Task: estimate the GGA-PBEsol result for the (110) facet of tetragonal CdSiN₂ (space group I-42d) (10.1 Å thick layer).
Answer: ionization potential 5.69 eV

Q: What does HSE06 hybrid DFT give for a neutral Si-on-In antisite in a sheet of InSiS3 (30-atom cell) (remark: doubtful)?
A: The ionization potential is 5.16 eV.

Q: What does HSE06 hybrid DFT give for the (100) facet of tetragonal ThCuPO (space group P4/nmm) (3.9 Å thick layer)?
A: The ionization potential is 4.13 eV.

Q: What does r2SCAN+D3(BJ) give for the (100) facet of orthorhombic Hf₂N₂Se (space group Immm) (12.4 Å thick layer)?
A: The ionization potential is 4.13 eV.

Task: estimate the r2SCAN meta-GGA result for the (010) surface of HfGeN2O (space group Cc) (6.2 Å film) (remark: doubtful: the cells may differ in a second way, such as a distortion that only some of them made, so their differences needn't come from the stated change).
Answer: ionization potential 5.77 eV

Task: estimate the rev-vdW-DF2 result for the (11-20) facet of hexagonal LiBeAs (space group P6₃mc) (7.7 Å thick layer).
Answer: ionization potential 4.18 eV

Task: estimate the HSE06 hybrid DFT result for the (10-11) facet of ilmenite-type NaMnCl₃ (5.4 Å thick layer).
Answer: ionization potential 6.84 eV

Q: What does SCAN+rVV10 give for the (010) facet of orthorhombic SrPb₄Se₅ (space group Immm) (12.2 Å thick layer)?
A: The ionization potential is 4.57 eV.

Q: What does r2SCAN meta-GGA give for a (110) thin film of LaPtAs (approximately 7 Å thick, indexed in the ordered unit cell, with Y on the outermost La sites)?
A: The ionization potential is 3.99 eV.

Q: What does HSE06 hybrid DFT give for a (101) film of CaCl2 (about 14 Å thick, with F for the outermost Cl)?
A: The ionization potential is 6.80 eV.

Q: What does SG4 give for the (100) facet of orthorhombic Pb₃CdS₄ (space group Imm2) (6.1 Å thick layer)?
A: The ionization potential is 4.68 eV.

Task: estimate the GGA-PBEsol result for the (10-11) surface of SrAg2Te2 (space group P-3m1) (14.2 Å film).
Answer: ionization potential 4.31 eV

Task: estimate the r2SCAN meta-GGA result for the (100) surface of InAl4PSb4 (space group I-4) (9.6 Å film).
Answer: ionization potential 5.08 eV

Q: What does HSE06 hybrid DFT give for the (001) facet of tetragonal Tl₂CdGeS₄ (space group I-42m) (16.2 Å thick layer)?
A: The ionization potential is 5.80 eV.

Q: What does r2SCAN meta-GGA give for the (11-20) facet of rhombohedral CsBrF₆ (space group R-3m) (8.6 Å thick layer)?
A: The ionization potential is 8.09 eV.

Task: estimate the r2SCAN meta-GGA result for the (101) facet of tetragonal TlS (space group I4/mcm) (10.2 Å thick layer).
Answer: ionization potential 5.09 eV

Task: estimate the HSE06 hybrid DFT result for the (10-10) facet of hexagonal Al₃PAs₂ (space group P6₃mc) (10.3 Å thick layer).
Answer: ionization potential 5.84 eV

Q: What does SOGGA give for the (110) facet of monoclinic TiRuO₃ (space group P2₁/m) (10.8 Å thick layer)?
A: The ionization potential is 4.77 eV.

Q: What does GGA-PBEsol give for the (100) facet of tetragonal Li₂CdSiS₄ (space group I-4) (14.0 Å thick layer)?
A: The ionization potential is 5.72 eV.

Task: estimate the GGA-PBEsol result for the (100) facet of tetragonal Li₂RaSiS₄ (space group I-42m) (6.6 Å thick layer).
Answer: ionization potential 5.91 eV

Q: What does MS-PBEl give for the (11-20) facet of trigonal KPtO₆I (space group P312) (5.2 Å thick layer)?
A: The ionization potential is 5.96 eV.

Task: estimate the r2SCAN meta-GGA result for a (10-10) thin film of AgTl₂VCl₆ (approximately 12 Å thick, indexed in the ordered unit cell, with F on the outermost Cl sites).
Answer: ionization potential 5.38 eV

Q: What does DFT-LDA give for the (11-20) surface of YTlGeBr6 (space group P312) (10.8 Å film)?
A: The ionization potential is 6.75 eV.

Q: What does HSE06+D3 give for a two-dimensional crystal of trigonal CdI₂ (space group P-3m1) (3L)?
A: The ionization potential is 6.99 eV.